monoclinic Cs₃K₂IrO₆ (space group C2/m) was studied in r2SCAN, where its magnetic moment per atom equals 0.17 μ_B/atom. Within r²SCAN+U+rVV10, MnV5I12 (space group C2/m) is found to have an average Bader charge of Mn of 1.21 e, an average Bader charge of V of 1.22 e and an average Bader charge of I of -0.61 e. triclinic PtAuCl₄ (space group P-1) was studied in r²SCAN+rVV10 shifted to the HSE06 gap, where its long-wavelength refractive index equals 2.52, its electronic part of the relative permittivity (ε_el) equals 6.37, its refractive index at 589 nm equals 1.63, its long-wavelength birefringence equals 1.252, its birefringence at 589 nm equals 1.147 and its absorption threshold for vertical transitions at α = 1 μm⁻¹ equals 1.59 eV. Within r2SCAN, Y4BSe3 (space group Cmmm) is found to have a computed VBM–CBM gap of 0.00 eV. triclinic C₁₃H₁₅FN₂O₃ (space group P-1) was studied in r²SCAN+rVV10, where its computed smallest direct gap equals 2.47 eV. triclinic C₁₅H₁₂N₂OS (space group P-1) was studied in r²SCAN+rVV10, where its bulk elastic modulus equals 12 GPa. Within r2SCAN, tetragonal Ca₂MgPt₄Zn₃ (space group P-4m2) is found to have an ω_p of 4.34 eV, a root mean square (RMS) electron velocity on the Fermi surface of 6.38 ×10⁵ m/s, a resistivity–mean free path product (ρλ) of 18.2 ×10⁻¹⁶ Ω m², a ħω_p,min of 4.01 eV, a Drude plasma energy (maximum over directions) of 4.50 eV and a resistivity–mean free path product along the best axis of 17.1 ×10⁻¹⁶ Ω m². Within r2SCAN, VNi2Al3 (space group P4/mmm) is found to have an optical dielectric constant (real part, 633 nm) of -3.3 and an imaginary dielectric function ε_2(633 nm) of 20.